{"compound": "cubic perovskite SrVO3", "system": "-1.2% (110) biaxial strain", "method": "SevenNet-0 (machine-learned potential)", "strain energy per atom [meV atom⁻¹]": 1.805, "direction-averaged in-plane stress σ_ip (positive for tension) [GPa]": -2.086}
{"compound": "orthorhombic YSc2InN4", "space_group": "Cccm", "method": "PBEsol", "energy relative to the ordered I-4m2 structure [meV atom⁻¹]": -9.035, "hole effective mass (harmonic mean over directions) [mₑ]": 0.356}
{"compound": "monoclinic Y6InBN8", "space_group": "C2/m", "method": "PET-MAD-S 1.6 (machine-learned potential)", "cell volume per atom [Å³/atom]": 15.2}
{"compound": "tetragonal ordered Ba0.5Sr0.5HfO3", "space_group": "P4/mmm", "system": "ε_[110] = -2.4%, uniaxial", "method": "PBEsol", "lattice constant a [Å]": 5.770, "c [Å]": 4.156, "density [g/cc]": 8.139, "average distance from each atom to its closest neighbor [Å]": 2.191, "shortest bond length from Sr to its first coordination sphere [Å]": 2.705, "longest Sr–X distance (X = first-shell neighbor) [Å]": 3.110}
{"compound": "cubic Ca3VS4", "space_group": "Pm-3m", "method": "PBEsol", "hole effective mass (harmonic mean over directions) [mₑ]": 2.228, "VRH shear modulus G [GPa]": 46.03, "Hill-averaged Young's modulus [GPa]": 112.6, "maximum phonon frequency at Γ (simulation cell) [cm^-1]": 308.5, "maximum atom-resolved spin moment [μ_B]": 2.495, "Poisson's ratio from the Hill-averaged bulk and shear moduli": 0.223}
{"compound": "trigonal ordered MoS1.5Te0.5", "space_group": "P3m1", "system": "ε_[0001] = +4.5%, uniaxial", "method": "PBE+D3(BJ)", "strain energy per atom [meV atom⁻¹]": 5.726, "tension-positive uniaxial stress [GPa]": 2.056}
{"compound": "cubic TaCo", "space_group": "Pm-3m", "method": "LDA (VWN)", "D(E) averaged from about 0.4 eV below to about 0.4 eV above E_F [states/eV per atom]": 1.351, "maximum atom-resolved spin moment [μ_B]": 0.609}
{"compound": "rhombohedral KNbSe3", "space_group": "R3m", "method": "WC", "remark": "doubtful: the gap is so narrow that the bands may be crossed or inverted", "calculated E_g^dir [eV]": 0.621}